Task: estimate the DFT (r2SCAN) result for Ti6Si2B in P-62m.
Answer: states at the Fermi level per eV per atom of its element (Ti 3d) 0.70, states at the Fermi level per eV per atom of its element (Si 3p) 0.094 and states at the Fermi level per eV per atom of its element (B 2p) 0.043

Task: estimate the DFT (r2SCAN) result for MnAu4Al2 in I4/mmm.
Answer: formation energy -0.31 eV/atom

Q: What does r2SCAN+U give for Sr3Cr2NbO9 in P-3m1?
A: The energy above hull is 17 meV/atom and the density is 5.63 g/cm³.

Task: estimate the r2SCAN shifted to the HSE06 gap result for AgCrTiS4 in Cm.
Answer: computed onset above band gap 0.15 eV, onset of direct absorption at 10 per μm 1.40 eV, direct absorption at 589 nm 28 per μm and efficiency of an ideal solar cell 0.5 μm thick by direct absorption 28.6 %

Q: What does DFT (r2SCAN) give for ScPdGa in P-62m?
A: The bulk modulus is 117 GPa.

Task: estimate the DFT (r2SCAN) result for Nb3Rh3Pd2 in Immm.
Answer: interband ε2 (0.5 eV) 89, interband ε2 (0.75 eV) 62, interband ε2 (1 eV) 42, interband ε2 (1.25 eV) 37, interband ε2 (1.5 eV) 34 and interband ε2 (2 eV) 38

Q: What does r2SCAN+rVV10 give for CoTeS in P3m1?
A: The interband ε2 (3 eV) is 11 and the interband ε2 (5 eV) is 5.6.

Q: What does r2SCAN+U give for TiV(PO4)2 in P1?
A: The elastic constant (C24) is 2.5 GPa, the elastic constant (C25) is -4.2 GPa, the elastic constant (C26) is -10.5 GPa, the elastic constant (C34) is -7.0 GPa, the elastic constant (C35) is -7.5 GPa and the elastic constant (C36) is -6.6 GPa.

Q: What does hybrid DFT (HSE06) give for Cs2RhBr2F4 in I4/mmm?
A: The computed least direct gap is 1.71 eV.

Task: estimate the DFT (r2SCAN) result for CaRh4Sb12 in Im-3.
Answer: volume 24.3 Å³/atom

Q: What does DFT (r2SCAN) give for TiV2Se4 in Fdd2?
A: The largest spin moment within a sphere is 2.18 μB, the mean spin splitting in the top 1 eV of filled states is 0.041 eV, the mean spin splitting in the bottom 1 eV of empty states is 0.045 eV and the best other order less best altermagnet is -1.9 meV per magnetic atom.

Task: estimate the r2SCAN+rVV10 result for BaAu3Bi in C2/m.
Answer: electrons per atom (filled shells, Ba 5p) 6.0, band centre from the Fermi level (filled shells, Ba 5p) -13.62 eV, electrons per atom (filled shells, Au 5d) 9.8, band centre from the Fermi level (filled shells, Au 5d) -4.22 eV, electrons per atom (filled shells, Bi 6s) 1.9 and band centre from the Fermi level (filled shells, Bi 6s) -10.89 eV

Q: What does DFT (r2SCAN) give for La4MgZn2 in R-3m?
A: The mean Bader charge (La) is 0.80 e, the mean Bader charge (Mg) is 0.27 e and the mean Bader charge (Zn) is -1.74 e.

Task: estimate the DFT (r2SCAN) result for SrCu8P4 in I4/m.
Answer: elastic constant (C11) 152 GPa, elastic constant (C12) 103 GPa, elastic constant (C13) 60.2 GPa, elastic constant (C33) 162 GPa, elastic constant (C44) 35.3 GPa and elastic constant (C66) 22.4 GPa

Q: What does DFT (r2SCAN) give for Ag3TiS4 in I-42m?
A: The mean Bader charge (Ag) is 0.51 e, the mean Bader charge (Ti) is 1.79 e and the mean Bader charge (S) is -0.83 e.

Q: What does r2SCAN+rVV10 give for C18H36N8O8S2 in P-1?
A: The electron density of states mass is 4.4 m_e, the effective density of conduction states at 300 K is 2.3e+20 per cm³, the distance to the next conduction band is 0.27 eV, the hole mass is 11 m_e, the hole density of states mass is 11 m_e and the effective density of valence states at 300 K is 9.1e+20 per cm³.

Task: estimate the r2SCAN+rVV10 result for Fr2CoSe2 in Ibam.
Answer: field gradient Vzz (Se) -8.71 ×10²¹ V/m² and field gradient's asymmetry (Se) 0.12

Q: What does r2SCAN+rVV10 give for Cs2SrHgCl6 in Fm-3m?
A: The nearest neighbours (Hg–Cl) is 2.64 Å, the nearest neighbours (Sr–Cl) is 2.81 Å and the nearest neighbours (Cs–Cl) is 3.85 Å.

Q: What does r2SCAN+U give for YCrNpO6 in P-31c?
A: The magnetic moment is 0.44 μB/atom.

Task: estimate the DFT (r2SCAN) result for TaCoRhCu in Pmmm.
Answer: states at the Fermi level 0.17 per eV per atom

Task: estimate the r2SCAN+rVV10 result for C18H16MnN5O4 in P-1.
Answer: electron effective mass 28.00 m_e

Task: estimate the DFT (r2SCAN) result for Ba3Pt7Al2 in R-3m.
Answer: mean Bader basin volume (Ba) 22.7 Å³, mean Bader basin volume (Pt) 23.6 Å³ and mean Bader basin volume (Al) 5.6 Å³

Q: What does hybrid DFT (HSE06) give for KNa2TlI4 in P2/m?
A: The computed band gap is 3.91 eV.

Q: What does DFT (r2SCAN) give for CaMgZn2Al in I-4m2?
A: The unscreened plasma energy of free electrons is 6.38 eV, the least unscreened plasma energy over polarisations is 6.26 eV, the lowest plasmon is 12.11 eV, the plasmonic quality −ε1/ε2 at 633 nm is 0.34, the sunlight absorbed by an opaque piece is 31 % and the daylight through a 10 nm film is 23 %.

Task: estimate the DFT (r2SCAN) result for Ca4Pd2PtAg in R-3m.
Answer: volume 22.1 Å³/atom

Task: estimate the DFT (r2SCAN) result for BaAc2BeS5 in I4/mcm.
Answer: energy above hull 0.0 meV/atom, cohesive energy 5.33 eV/atom, density 5.70 g/cm³ and formation energy with spin-orbit coupling -2.251 eV/atom

Q: What does DFT (r2SCAN) give for Sr2NbN3 in Cmc2_1?
A: The quadrupole coupling size (Nb) is 63.8 MHz and the highest NQR line (Nb) is 10.5 MHz.

Task: estimate the r2SCAN+rVV10 result for K2NaErBr6 in P2_1/c.
Answer: electron effective mass 7.20 m_e

Task: estimate the DFT (r2SCAN) result for U2Al3C4 in P63/mmc.
Answer: absorption of a small sphere in water (400 to 700 nm) 11 μm²/μm³ and absorption of a small sphere in water (700 to 1350 nm) 5.6 μm²/μm³

Task: estimate the DFT (r2SCAN) result for Zr2IrGe2 in P4/mbm.
Answer: volume 17.5 Å³/atom

Q: What does DFT (r2SCAN) give for LaRuGa6 in P4/mmm?
A: The plasma frequency is 4.89 eV, the rms Fermi velocity is 6.50 ×10⁵ m/s, the resistivity times mean free path is 14.2 ×10⁻¹⁶ Ω m², the lowest plasma frequency is 4.32 eV, the highest plasma frequency is 5.15 eV and the resistivity times mean free path along best axis is 13.1 ×10⁻¹⁶ Ω m².

Task: estimate the r2SCAN+U+rVV10 result for CsMgTiBr6 in C2.
Answer: formation energy -1.65 eV/atom